According to an optimally tuned hybrid (PBE-based), rhombohedral InSbTe₃ in R3m has a tuned share of exact exchange at short range of 19.9 % and a spread of the Wannier function that it's tuned on of 5.18 Å².
At the an optimally tuned hybrid (PBE-based) level, LaAlO3 in Imma shows a tuned share of exact exchange at short range of 28.1 % and a spread of the Wannier function that it's tuned on of 1.35 Å².
At the an optimally tuned hybrid (PBE-based) level, Pd2I3Br in P-4 shows a tuned share of exact exchange at short range of 35.8 % and a spread of the Wannier function that it's tuned on of 2.36 Å².
At the an optimally tuned hybrid (PBE-based) level, chalcopyrite In₀.₅Ga₀.₅P shows a tuned share of exact exchange at short range of 22.3 % and a spread of the Wannier function that it's tuned on of 3.78 Å².
According to an optimally tuned hybrid (PBE-based), Zn3BeAl8O16 in P-4m2 has a tuned share of exact exchange at short range of 35.2 % and a spread of the Wannier function that it's tuned on of 0.84 Å².
According to an optimally tuned hybrid (PBE-based), monoclinic Hg₃V₂O₆ in P2₁/c has a tuned share of exact exchange at short range of 37.0 % and a spread of the Wannier function that it's tuned on of 4.07 Å².
According to an optimally tuned hybrid (PBE-based), trigonal GaGe₂Si₂As in P3m1 has a tuned share of exact exchange at short range of 24.9 % and a spread of the Wannier function that it's tuned on of 4.11 Å².
According to an optimally tuned hybrid (PBE-based), rhombohedral Cu₄Re₆Te₃S₈ in R-3c has a tuned share of exact exchange at short range of 26.5 % and a spread of the Wannier function that it's tuned on of 3.43 Å².